Computed values

| formula | symmetry | case | theory | remark | result | experimental value |
|---|---|---|---|---|---|---|
| TiRb2Cl4Br2 | Imm2 | - | PBEsol | - | density 3.358 g/cm³; avg. NN distance rNN 2.644 angstrom; lattice constant a 7.183 angstrom; lattice constant b 10.04 angstrom; cell length c 7.137 angstrom; avg. NN distance at the Rb site (12 neighbors) 3.573 angstrom | - |
| Al2NAs | P3m1 | - | PBE | - | density 3.640 g/cm³; avg. NN distance rNN 2.062 angstrom; lattice constant a 3.551 angstrom; cell length c 5.969 angstrom; avg. NN distance at the As site (4 neighbors) 2.378 angstrom | - |
| In3PAs2 | C222 | - | r2SCAN | - | density 5.278 g/cm³; avg. NN distance rNN 2.595 angstrom; lattice constant a 6.041 angstrom; lattice constant b 18.11 angstrom; cell length c 6.042 angstrom | - |
| SnTiBa2O6 | Fm-3m | +1.5% (110) biaxial strain | PBE | - | density 6.343 g/cm³; avg. NN distance rNN 2.192 angstrom; shortest Ti–neighbor distance in the first coordination shell 2.001 angstrom; d_max from Ti to its first coordination shell 2.028 angstrom; out-of-plane strain ε⊥ for the (110) orientation -0.886 % | - |
| MgGeAs2 | R-3m | - | r2SCAN | - | density 5.149 g/cm³; avg. NN distance rNN 2.678 angstrom; lattice constant a 3.730 angstrom; cell length c 19.81 angstrom; avg. NN distance at the As site (6 neighbors) 2.715 angstrom | - |
| Sn2SbAsTe5 | P3m1 | - | rev-vdW-DF2 | - | density 6.359 g/cm³; avg. NN distance rNN 3.055 angstrom; lattice constant a 4.332 angstrom; cell length c 17.23 angstrom; avg. NN distance at the Sn site (6 neighbors) 3.152 angstrom | - |
| zincblende InP | F-43m | -1% (001) biaxial strain | PBE | - | density 4.622 g/cm³; avg. NN distance rNN 2.572 angstrom; shortest P–neighbor distance in the first coordination shell 2.572 angstrom; d_max from P to its first coordination shell 2.572 angstrom; out-of-plane strain ε⊥ for the (001) orientation 1.038 % | unstrained InP (zincblende, F-43m): density 4.789 g/cm³ |
| zincblende GaN | - | - | PBE | - | density 5.906 g/cm³; avg. NN distance rNN 1.970 angstrom; lattice constant a 4.549 angstrom; avg. NN distance at the Ga site (4 neighbors) 1.970 angstrom | density 6.095 g/cm³ (zincblende), a = 4.51 Å (cubic) |
| Ga2WHf6 | P-62m | - | PBEsol | - | density 13.15 g/cm³; avg. NN distance rNN 2.785 angstrom; lattice constant a 7.448 angstrom; cell length c 3.665 angstrom; avg. NN distance at the W site (6 neighbors) 2.679 angstrom | - |
| Cu3PO4F3 | R3 | - | PBE | - | density 3.423 g/cm³; avg. NN distance rNN 1.738 angstrom; lattice constant a 11.24 angstrom; cell length c 4.559 angstrom; avg. NN distance at the Cu site (4 neighbors) 1.960 angstrom | - |
| TiZrBa2O6 | Fm-3m | -1.5% strain applied along the [110] axis | LDA | - | density 6.441 g/cm³; avg. NN distance rNN 2.141 angstrom; shortest O–neighbor distance in the first coordination shell 1.951 angstrom; d_max from O to its first coordination shell 2.087 angstrom; ⟨ε⊥⟩ 0.392 % | - |
| AlGaInP3 | Cc | - | PBE | - | density 3.739 g/cm³; avg. NN distance rNN 2.409 angstrom; lattice constant a 6.916 angstrom; lattice constant b 11.99 angstrom; cell length c 6.913 angstrom; β angle of the conventional unit cell 109.4 degrees | - |
| CuIn2O4 | Fd-3m | - | PBEsol | - | density 6.739 g/cm³; avg. NN distance rNN 2.058 angstrom; lattice constant a 8.896 angstrom; avg. NN distance at the In site (6 neighbors) 2.176 angstrom | - |
| Cr3Si-type AlMo3 | - | - | LDA | - | density 8.901 g/cm³; avg. NN distance rNN 2.521 angstrom; lattice constant a 4.897 angstrom; avg. NN distance at the Al site (12 neighbors) 2.738 angstrom | density 8.2 g/cm³, a = 4.95 Å (A15) |
| LiBr | Pm-3m | - | PBEsol | - | density 3.471 g/cm³; avg. NN distance rNN 2.999 angstrom; lattice constant a 3.463 angstrom; d_min(Li–any atom) 2.999 angstrom | LiBr (NaCl structure, Fm-3m): density 3.464 g/cm³ |
| NiCo2Fe | P4/mmm | - | PBEsol | - | density 9.113 g/cm³; avg. NN distance rNN 2.461 angstrom; lattice constant a 3.480 angstrom; cell length c 3.496 angstrom; avg. NN distance at the Co site (12 neighbors) 2.465 angstrom | - |
| defect chalcopyrite Ga2CdTe4 | - | - | PBE | - | density 5.372 g/cm³; avg. NN distance rNN 2.701 angstrom; lattice constant a 6.265 angstrom; cell length c 12.01 angstrom; avg. NN distance at the Ga site (4 neighbors) 2.675 angstrom | density 5.77 g/cm³ (defect chalcopyrite), a = 6.093, c = 11.81 Å (defect chalcopyrite, 298 K) |
| YAgOSe | I41md | - | PBEsol | - | density 6.501 g/cm³; avg. NN distance rNN 2.328 angstrom; lattice constant a 5.302 angstrom; cell length c 10.60 angstrom; average distance from the Y site to its first coordination shell 2.070 angstrom | - |
| SbGaPAs | R3m | - | PBE | - | density 4.210 g/cm³; avg. NN distance rNN 2.517 angstrom; lattice constant a 3.905 angstrom; cell length c 26.64 angstrom; avg. NN distance at the Sb site (4 neighbors) 3.005 angstrom | - |
| ZrHf2GeO8 | Pmm2 | - | PBEsol | - | density 8.376 g/cm³; avg. NN distance rNN 2.003 angstrom; lattice constant a 3.499 angstrom; lattice constant b 3.510 angstrom; cell length c 10.47 angstrom; avg. NN distance at the Ge site (4 neighbors) 1.963 angstrom | - |
| AlZrTaC3 | C2/c | - | PBE | - | density 8.106 g/cm³; avg. NN distance rNN 2.211 angstrom; lattice constant a 5.453 angstrom; lattice constant b 9.665 angstrom; cell length c 5.513 angstrom; β angle of the conventional unit cell 109.0 degrees | - |
| CuPt-ordered GaInAs2 | R3m | - | PBEsol | - | density 5.452 g/cm³; avg. NN distance rNN 2.500 angstrom; lattice constant a 4.155 angstrom; cell length c 20.43 angstrom; avg. NN distance at the In site (4 neighbors) 2.600 angstrom | - |
| WHfC2 | P4/mmm | - | PBEsol | - | density 14.50 g/cm³; avg. NN distance rNN 2.218 angstrom; lattice constant a 3.158 angstrom; cell length c 4.436 angstrom; avg. NN distance at the W site (6 neighbors) 2.228 angstrom | - |
| W3MoSe12 | P4mm | - | PBEsol | - | density 5.116 g/cm³; avg. NN distance rNN 2.343 angstrom; lattice constant a 9.131 angstrom; cell length c 6.211 angstrom; average distance from the Se site to its first coordination shell 2.406 angstrom | - |
| α-cristobalite SiO2 | P4_12_12 | - | PBEsol | - | density 2.224 g/cm³; avg. NN distance rNN 1.620 angstrom; lattice constant a 5.049 angstrom; d_min(Si–any atom) 1.620 angstrom | density 2.26 g/cm³ (cristobalite, X-ray density, phase in fly ash sintered at 1200 C, X-ray diffraction), a = 4.97, c = 6.94 Å (low-cristobalite) |
| Ti3ZrO8 | Cm | under 20 GPa pressure | PBE | - | density 4.774 g/cm³; avg. NN distance rNN 1.882 angstrom; shortest O–neighbor distance in the first coordination shell 1.783 angstrom; d_max from O to its first coordination shell 2.269 angstrom; volume strain εV -18.49 % | - |
| SnHfO4 | P-4m2 | - | PBEsol | - | density 8.916 g/cm³; avg. NN distance rNN 2.038 angstrom; lattice constant a 3.560 angstrom; cell length c 5.307 angstrom; avg. NN distance at the Sn site (4 neighbors) 2.046 angstrom | - |
| Ag2LiAs | Fm-3m | - | PBEsol | - | density 7.585 g/cm³; avg. NN distance rNN 2.766 angstrom; lattice constant a 6.388 angstrom; avg. NN distance at the As site (8 neighbors) 2.766 angstrom | - |
| cubic TiSrO3 | Pm-3m | -2.4% strain applied along the [110] axis | PBEsol | - | density 5.215 g/cm³; avg. NN distance rNN 2.088 angstrom; shortest Sr–neighbor distance in the first coordination shell 2.689 angstrom; d_max from Sr to its first coordination shell 2.773 angstrom; ⟨ε⊥⟩ 0.612 % | unstrained TiSrO3 (Pm-3m): density 5.117 g/cm³ (single crystal) |
| TiRb2F6 | P-3m1 | - | PBE | - | density 3.540 g/cm³; avg. NN distance rNN 2.150 angstrom; lattice constant a 6.036 angstrom; cell length c 4.949 angstrom; avg. NN distance at the Rb site (12 neighbors) 3.092 angstrom | density 3.6 g/cm³ |
| perovskite CoKF3 | - | - | PBE | not the ground state | density 3.735 g/cm³; avg. NN distance rNN 2.220 angstrom; lattice constant a 4.100 angstrom; avg. NN distance at the Co site (6 neighbors) 2.050 angstrom | density 3.821 g/cm³ (cubic perovskite, 298 K, X-ray density), a = 4.08 Å (perovskite, cubic perovskite cell) |
| Sc3BN4 | Amm2 | - | PBE | - | density 3.712 g/cm³; avg. NN distance rNN 1.874 angstrom; lattice constant a 4.537 angstrom; lattice constant b 6.268 angstrom; cell length c 6.346 angstrom; avg. NN distance at the B site (4 neighbors) 1.921 angstrom | - |